{"compound": "CdCsAs(100) surface", "space_group": "P4/nmm", "system": "d_slab = 13.8 Å", "method": "r2SCAN", "specific surface energy [J m⁻²]": 0.4}
{"compound": "AgBiSTe", "space_group": "P4/nmm", "system": "(100) surface, 7.0 Å film", "method": "LDA", "remark": "doubtful: it includes the strain energy of another functional's geometry", "specific surface energy [J m⁻²]": 0.4}
{"compound": "double perovskite OsCuSr₂O₆(100) surface", "system": "d_slab = 8.0 Å", "method": "HSE06", "remark": "doubtful: it includes the strain energy of another functional's geometry", "specific surface energy [J m⁻²]": 0.9}
{"compound": "AlCu₅Co(11-20) surface", "space_group": "R3m", "system": "d_slab = 6.4 Å", "method": "PBEsol", "specific surface energy [J m⁻²]": 1.7}